DFT results

We ran DFT-PBEsol on CsRbAu2Br2F4 (Cm) and found that its formation energy from the elements is -1.5 eV per atom.
We ran SevenNet-0 (machine-learned potential) on Mg7ZnSi4 (P-43m) and found that its formation energy from the elements is -0.1 eV per atom.
We ran DFT-PBEsol on SrCdAg5 (I-4m2) and found that its bulk elastic modulus is 78 GPa.
When InGa3Sb4 (R3m) is calculated with PET-MAD-S 1.6 (machine-learned potential), the elastic tensor component C44 is 22.99 GPa, the νH is 0.262, the hardness (Vickers, empirical estimate) is 3.888 GPa, the vL (polycrystal) is 3.801 km/s, the speed of sound (shear waves, polycrystal) is 2.157 km/s and the θD from the mean sound velocity is 228.8 K.